| Crystal | Case | Method | Remark | Result |
|---|---|---|---|---|
| gas-phase reaction InH2(OiPr) → InH3 + Me2CO | - | ωB97M(2)//PBE0-D3(BJ) | not checked against measurements | ΔH‡ (298 K), one step 97.9 kJ/mol |
| the gas-phase reaction cyclo[CH2CH2CH2CH2CHCH] → chd + H2 | chd: 1,3-cyclohexadiene | r2SCAN+rVV10//PBE0-D3(BJ) | the same calculation in ωB97M-V missed its lab check on main-group barriers | enthalpy of activation at 298 K for a single step 229.9 kJ/mol |
| gas-phase reaction Ru(chd)(CO)2 + SiF(OH)(OSiH3)2 → RuH(OSiF(OSiH3)2)(chd)(CO)2 | second reactant: a molecular model of a silanol beside a fluoride; surface modeled: silica; chd: 1,3-cyclohexadiene | PBE0-D3(BJ)//ωB97X-D3(BJ) | not checked against measurements; part of the path wasn't followed, so the barrier may be higher | ΔH‡(298 K) relative to separated reactants on the singlet surface 64.5 kJ/mol |
| gas-phase reaction IrCl(PF3)2 + NH3 → Ir(NH2)(PF3)2 + HCl | - | PBE0-D3(BJ) | not checked against measurements; the saddle lies below the separated products; the barrier from the reactants' complex may be much higher | enthalpy of activation at 298 K (one step, relative to separated reactants) 46.4 kJ/mol; entropy change from separated reactants to the transition state of one step (298 K, 1 bar) -148 J/(mol K) |
| WF6 + Si2H6 → W(SiH3)F5 + SiH3F (silylation, gas phase) | - | CCSD(T)//ωB97X-D3(BJ) | not checked against measurements; its basis overbinds saddles with such heavy atoms, so the barrier is probably too low | ΔH‡(298 K) relative to separated reactants on the singlet surface 196.6 kJ/mol |
| the gas-phase reaction WHF3 → WF2 + HF | - | ωB97M-V//PBE0-D3(BJ) | not checked against measurements | ΔH‡ (298 K), one step 277.3 kJ/mol; Δ‡G (one step, 298 K, 1 bar) 276 kJ/mol; Δ‡G (one step, 500 K, 1 bar) 276 kJ/mol; Δ‡G (one step, 700 K, 1 bar) 276 kJ/mol |
| gas-phase reaction Se(NEtMe)2 + H2O → Se(NEtMe)(OH) + HNEtMe | - | CCSD(T)//PBE0-D3(BJ) | not checked against measurements; the barrier from the reactants' complex may be much higher | enthalpy of activation at 298 K (one step, relative to separated reactants) 125.7 kJ/mol |
| exchange reaction WCl6(g) + AlH(CH3)2(g) → WHCl5(g) + Al(CH3)2Cl(g) | - | r2SCAN-D4//ωB97X-D3(BJ) | not checked against measurements | ΔH‡(298 K) relative to separated reactants on the singlet surface 17.2 kJ/mol |
| gas-phase reaction Si(OCH3)3(CH2CH2CH3) + Si(OH)3(Si(OH)3) → Si(OCH3)2(Si(OH)3)(CH2CH2CH3) + Si(OH)3(OCH3) | second reactant: a molecular model of an oxygen vacancy, which is an Si-Si bond; surface modeled: silica | r2SCAN-D4//ωB97X-D3(BJ) | not checked against measurements | ΔH‡(298 K) relative to separated reactants on the singlet surface 113.8 kJ/mol |
| gas-phase reaction Zn(NEt2)2 + H2S → Zn(NEt2)(SH) + HNEt2 | - | r2SCAN-D4//PBE0-D3(BJ) | not checked against measurements; the reactants first form a complex; the barrier from the reactants' complex may be much higher | enthalpy of activation at 298 K (one step, relative to separated reactants) -15.0 kJ/mol |
| gas-phase reaction RuCpEt(CO)2 + NH3 → RuEt(NH2)(CO)2 + CpH | - | PBE0-D3(BJ)//ωB97M-V | not checked against measurements; the saddle lies below the separated products; the barrier from the reactants' complex may be much higher | enthalpy of activation at 298 K (one step, relative to separated reactants) 149.4 kJ/mol |
| gas-phase reaction BiH2(OtBu) → BiH2(OH) + Me2C=CH2 | - | ωB97M-V//PBE0-D3(BJ) | not checked against measurements | ΔH‡ (298 K), one step 237.4 kJ/mol; Δ‡G (one step, 298 K, 1 bar) 235 kJ/mol; Δ‡G (one step, 500 K, 1 bar) 234 kJ/mol; Δ‡G (one step, 700 K, 1 bar) 234 kJ/mol |